Simulation summary

According to r2SCAN + T-matrix, Ti replacing Hf (Ti_{Hf}) in monoclinic hafnia (neutral) (remark: not checked against measurements; the host's anharmonic force constants fit less well than usual) has a minimum resonant phonon-scattering frequency, sharp or broad, from the phase shifts δ(ω) of 8.2 THz. According to HSE06 (partly with r2SCAN force constants) + T-matrix, S on C's site in C (Fd-3m) (charge +1, 1 unpaired electron) (remark: not checked against measurements; leaves out scattering by the defect's spin or reorientation; from a small supercell, whose images affect the defect strongly; the force constants are rough) has a minimum resonant phonon-scattering frequency, sharp or broad, from the phase shifts δ(ω) of 12 THz. According to r2SCAN + T-matrix, Ru replacing Al (Ru_{Al}) in 2H-aluminum nitride (charge -2, 3 unpaired electrons) (remark: not checked against measurements; the defect's scattering is probably a little low; a charged defect's resonance can depend on the cell's size; leaves out scattering by the defect's spin or reorientation) has a minimum resonant phonon-scattering frequency, sharp or broad, from the phase shifts δ(ω) of 2.7 THz. At the PBEsol (partly with r2SCAN force constants) + T-matrix level, interstitial F in wurtzite GaN (P63mc) (charge -1) (remark: not checked against measurements; the defect's scattering is probably a little low; a charged defect's resonance can depend on the cell's size) shows a minimum resonant phonon-scattering frequency, sharp or broad, from the phase shifts δ(ω) of 7.3 THz. At the HSE06 (partly with r2SCAN force constants) + T-matrix level, Hf replacing Ge (Hf_{Ge}) in zinc-blende GeSi (ordered model, neutral, Hf relaxed off the site) (remark: not checked against measurements; from a small supercell, whose images affect the defect strongly; the real, disordered material conducts heat much less well) shows a minimum resonant phonon-scattering frequency, sharp or broad, from the phase shifts δ(ω) of 1.3 THz. According to r2SCAN + T-matrix, Li on C's site in 3C-SiC (F-43m) (charge +3, Li relaxed off the site, like an interstitial beside a vacancy) (remark: not checked against measurements; the defect's scattering is probably a little low; a charged defect's resonance can depend on the cell's size) has a minimum resonant phonon-scattering frequency, sharp or broad, from the phase shifts δ(ω) of 5.8 THz. At the PBEsol (partly with r2SCAN force constants) + T-matrix level, interstitial Al (Al_{i}) in magnesia (Fm-3m) (charge +1) (remark: not checked against measurements; the defect's scattering is probably a little low; a charged defect's resonance can depend on the cell's size) shows a minimum resonant phonon-scattering frequency, sharp or broad, from the phase shifts δ(ω) of 3.9 THz. According to r2SCAN + T-matrix, W on B's site in zinc-blende BP (F-43m) (charge -1) (remark: not checked against measurements) has a minimum resonant phonon-scattering frequency, sharp or broad, from the phase shifts δ(ω) of 3.3 THz. At the r2SCAN + T-matrix level, Co on In's site in bixbyite In2O3 (Ia-3) (S6-symmetric In site, charge +1, 1 unpaired electron) (remark: not checked against measurements; the defect's scattering is probably a little low; a charged defect's resonance can depend on the cell's size; leaves out scattering by the defect's spin or reorientation; the change in the bonds probably reaches beyond the atoms calculated) shows a minimum resonant phonon-scattering frequency, sharp or broad, from the phase shifts δ(ω) of 4.0 THz. At the r2SCAN + T-matrix level, interstitial Cu in β-Ga2O3 (C2/m) (charge +1) (remark: not checked against measurements; the defect's scattering is probably a little low; a charged defect's resonance can depend on the cell's size) shows a minimum resonant phonon-scattering frequency, sharp or broad, from the phase shifts δ(ω) of 1.9 THz. According to PBEsol (partly with r2SCAN force constants) + T-matrix, a K dopant on a Zn site in zincite (ZnO) (charge state -1) (remark: not checked against measurements; the defect's scattering is probably a little low; a charged defect's resonance can depend on the cell's size) has a minimum resonant phonon-scattering frequency, sharp or broad, from the phase shifts δ(ω) of 1.8 THz. At the PBEsol (partly with r2SCAN force constants) + T-matrix level, interstitial H (H_{i}) in germanium-I (charge -1) (remark: not checked against measurements; from a small supercell, whose images affect the defect strongly; the host's gap nearly or wholly closes in this functional; sensitive to a small gap between the defect's levels) shows a minimum resonant phonon-scattering frequency, sharp or broad, from the phase shifts δ(ω) of 1.9 THz. According to r2SCAN + T-matrix, V_O in wurtzite beryllia (charge +2) (remark: not checked against measurements; the defect's scattering is probably a little low; a charged defect's resonance can depend on the cell's size; a lower structure may have been missed; this charge state may not be the stable one) has a minimum resonant phonon-scattering frequency, sharp or broad, from the phase shifts δ(ω) of 7.6 THz. According to HSE06 (partly with r2SCAN force constants) + T-matrix, Gd on Ga's site in ZnInGaO4 (R3m) (ordered model, neutral) (remark: not checked against measurements; the real, disordered material conducts heat much less well) has a minimum resonant phonon-scattering frequency, sharp or broad, from the phase shifts δ(ω) of 2.4 THz. At the PBEsol (partly with r2SCAN force constants) + T-matrix level, Ge replacing Zn (Ge_{Zn}) in cubic zinc(II) selenide (neutral) (remark: not checked against measurements; from a small supercell, whose images affect the defect strongly) shows a minimum resonant phonon-scattering frequency, sharp or broad, from the phase shifts δ(ω) of 1.1 THz. At the HSE06 (partly with r2SCAN force constants) + T-matrix level, Sn replacing B (Sn_{B}) in zinc-blende boron nitride (charge +1) (remark: not checked against measurements; the defect's scattering is probably a little low; a charged defect's resonance can depend on the cell's size; from a small supercell, whose images affect the defect strongly) shows a minimum resonant phonon-scattering frequency, sharp or broad, from the phase shifts δ(ω) of 5.5 THz. According to r2SCAN + T-matrix, interstitial Li in diamond cubic Si (Fd-3m) (charge +1) (remark: not checked against measurements) has a minimum resonant phonon-scattering frequency, sharp or broad, from the phase shifts δ(ω) of 7.0 THz. At the HSE06 (partly with r2SCAN force constants) + T-matrix level, interstitial Fe in alpha-Al2O3 (R-3c) (charge +1, 3 unpaired electrons) (remark: not checked against measurements; the defect's scattering is probably a little low; a charged defect's resonance can depend on the cell's size; leaves out scattering by the defect's spin or reorientation) shows a minimum resonant phonon-scattering frequency, sharp or broad, from the phase shifts δ(ω) of 4.5 THz. At the PBEsol (partly with r2SCAN force constants) + T-matrix level, P replacing Al (P_{Al}) in zinc-blende aluminum antimonide (neutral) (remark: not checked against measurements; from a small supercell, whose images affect the defect strongly) shows a minimum resonant phonon-scattering frequency, sharp or broad, from the phase shifts δ(ω) of 1.2 THz. According to r2SCAN + T-matrix, Zn replacing Sn (Zn_{Sn}) in rutile stannic oxide (charge -2) (remark: not checked against measurements; the defect's scattering is probably a little low; a charged defect's resonance can depend on the cell's size; the change in the bonds probably reaches beyond the atoms calculated) has a minimum resonant phonon-scattering frequency, sharp or broad, from the phase shifts δ(ω) of 4.8 THz. According to r2SCAN + T-matrix, P replacing Si (P_{Si}) in beta-silicon nitride (charge -1, P relaxed off the site, like an interstitial beside a vacancy) (remark: not checked against measurements; the defect's scattering is probably a little low; a charged defect's resonance can depend on the cell's size; this method makes the pure crystal's conductivity far too high) has a minimum resonant phonon-scattering frequency, sharp or broad, from the phase shifts δ(ω) of 5.4 THz. At the PBEsol (partly with r2SCAN force constants) + T-matrix level, H on As's site in zinc-blende InAs (F-43m) (neutral, H relaxed off the site, like an interstitial beside a vacancy) (remark: not checked against measurements; from a small supercell, whose images affect the defect strongly; the host's gap nearly or wholly closes in this functional; rough, as a distortion around the defect is nearly unstable) shows a minimum resonant phonon-scattering frequency, sharp or broad, from the phase shifts δ(ω) of 1.1 THz. According to HSE06 (partly with r2SCAN force constants) + T-matrix, Sn replacing P (Sn_{P}) in zinc-blende aluminium phosphide (F-43m) (charge -1) (remark: not checked against measurements; the defect's scattering is probably a little low; a charged defect's resonance can depend on the cell's size) has a minimum resonant phonon-scattering frequency, sharp or broad, from the phase shifts δ(ω) of 2.4 THz.